First-principles data

compound, system, functional, remark, result
amorphous HfO2 with 6.7 OH/nm², "reaction OH* + triazole → C2H2N3* + H2O (triazole = 1,2,4-triazole), cell footprint 1.19 nm², gas pressure set to 10 Pa", transition-state theory on optB88-vdW//r2SCAN+rVV10, not checked against measurements; one patch of a glass that a learned potential made, "E_a,des of the gaseous product at 250 °C (Arrhenius) 0.59 eV; log10 k_des (k_des in s⁻¹) for the gaseous product at 250 °C 11.5"
methylated a-SiO2 (SiOCH model) with 2.8 Si-CH3 and 1.4 OH per nm², "reaction O-H* + Ru(EtCp)2 → O-Ru(EtCp)* + EtCpH (Ru(EtCp)2 = bis(ethylcyclopentadienyl)ruthenium) at a full inhibitor layer of (dimethylamino)dimethyl(3,3,3-trifluoropropyl)silane (bound by SiMe2(C2H4CF3)(NMe2) + H* → SiC5H10F3* + C2H7N; 0.7 per nm²), cell footprint 1.45 nm², gas pressure set to 10 Pa", transition-state theory on r2SCAN+rVV10, not checked against measurements; includes a rearrangement of the surface; one patch of a glass that a learned potential made; the slab may have a lower form; with estimated vibrations, "E_a,des of the gaseous product at 250 °C (Arrhenius) 1.37 eV; log10 of the prefactor of desorption of the gaseous product in s⁻¹ at 250 °C 19.2; log10 k_des (k_des in s⁻¹) for the gaseous product at 250 °C 6.1"
non-crystalline Si3N4 with 4.3 surface NH2 and 4.3 surface NH per square nanometer, "reaction NH2* + MeSH → SMe* + NH3 (MeSH = methanethiol), cell footprint 1.16 nm², gas pressure set to 10 Pa", transition-state theory on ωB97M-V//r2SCAN+rVV10, not checked against measurements; its edge-sharing tetrahedra may be unusually reactive; one patch of a glass that a learned potential made; the slab has a lower form, "E_a,des of the gaseous product at 250 °C (Arrhenius) 0.46 eV; log10 k_des (k_des in s⁻¹) for the gaseous product at 250 °C 10.2"
amorphous Al2O3 with 7.2 OH per nm², "reaction OH* + ethanedithiol → C2H5S2* + H2O (ethanedithiol = 1,2-ethanedithiol), 1.11 nm² cell, gas at 10 Pa", transition-state theory on r2SCAN+rVV10, not checked against measurements; one patch of a glass that a learned potential made; the slab has a lower form, "E_a,des of the gaseous product at 250 °C (Arrhenius) 0.52 eV; log10 of the prefactor of desorption of the gaseous product in s⁻¹ at 250 °C 16.9; log10 k_des (k_des in s⁻¹) for the gaseous product at 250 °C 11.9"